Computed values

r2SCAN+U gives monoclinic CaCo$_{2}$P$_{2}$O$_{8}$ (space group #15) a shear modulus of 30.5 GPa, a Young's modulus of 82.3 GPa, a lateral contraction ratio ν of 0.35, a density ρ of 3.66 g cm⁻³, a bulk modulus B of 88.3 GPa and a universal anisotropy index A^U of 2.0.
hybrid DFT (HSE06) gives orthorhombic MnY₂SbO₇ (space group Imma, orthorhombic) a maximum absolute site-projected moment within Mn spheres of 3.40 μB.